We ran optB88-vdW on Ni_Ag (site 2 of 3) in monoclinic Sn2Cu3Ag3 [Pm] (x_Ni = 16.7%) and found that its D(E) averaged from about 0.4 eV below to about 0.4 eV above EF is 0.282 states/eV per atom. When a neutral O interstitial in NiCr2O4 [Fd-3m] (28-atom cell) is calculated with r2SCAN meta-GGA (remark: doubtful: the cells may differ in a second way, such as a distortion that only some of them made, so their differences needn't come from the stated change), the D(E) averaged from about 0.4 eV below to about 0.4 eV above EF is 0.293 states/eV per atom. We ran DFT-LDA on HfTa2C3 [I4/mmm] and found that its D(E) averaged from about 0.4 eV below to about 0.4 eV above EF is 0.297 states/eV per atom. When Be_Au× in FeSi-type BeAu (supercell size: 32 atoms) is calculated with DFT (PBEsol), the D(E) averaged from about 0.4 eV below to about 0.4 eV above EF is 0.202 states/eV per atom.